Crystal	Space group	System	Theory	Result
BeIr2Pt6Si3	Cmmm, no. 65	-	r²SCAN	volume 14.7 Å³ per atom
GeO4Zr	Cmmm, no. 65	-	r²SCAN	energy of formation -2.65 eV per atom
TlInSe2	R3m	temperature: 300, bands: hse06, carriers: electrons, doping: 19	phonons at Γ and the response to a field (r²SCAN)	static permittivity, as AMSET was given it 36.4; polar phonon's effective energy 19 meV
Au3InO6	C2/m	-	r²SCAN	shear modulus 37 GPa; Young's modulus 100 GPa
CuB3P2S2	P-4m2	-	HSE	energy of formation -0.41 eV per atom
As2BrCa2Pr	P-3m1, no. 164	-	r²SCAN+rVV10	energy of formation -1.78 eV per atom
Ac2Ge2In	P4/mbm, no. 127	(100) slab	GGA-PBEsol	work function 3.67 eV
Nd4SbTe3	Pm-3m	-	r²SCAN	width of the hyperbolic range of photon energy 0.00 eV; chroma C* 11; lightness L* 53; redness a* -6; yellowness b* -9; least plasma energy over polarisations 4.85 eV
Ge3P5	C2/m, no. 12	-	HSE	energy of formation 0.01 eV per atom
Ga2GeTe2	R3m	-	HSE06+D3	net moment 0.00 μB per atom
C2TaTi	P4/mmm, no. 123	-	r²SCAN	spin polarisation of the current, negative for the minority spin 0.00 %; lowest plasma frequency of any direction 6.30 eV; highest plasma frequency of any direction 6.39 eV; resistivity times mean free path 9.6 10⁻¹⁶ Ω m²; resistivity times mean free path, along the best axis 9.4 10⁻¹⁶ Ω m²; resistivity times mean free path, along the worst axis 9.6 10⁻¹⁶ Ω m²
O4Sc2Sr	Cmcm, no. 63	-	DD-RSH-CAM with spin-orbit coupling	theoretical excess of the least direct gap over the band gap by DD-RSH-CAM 0.12 eV
Na3CaFe2(PO4)3	C2/c	-	r²SCAN+U	theoretical band gap 3.14 eV
ScTi2B2N2	P-3m1	-	r²SCAN	volume 9.5 Å³ per atom
Ni3B	Pnma	-	r²SCAN	shear modulus 90 GPa; Young's modulus 241 GPa
Nb9Ge2Sb	P-3c1	(10-11) surface	r²SCAN	work function 3.71 eV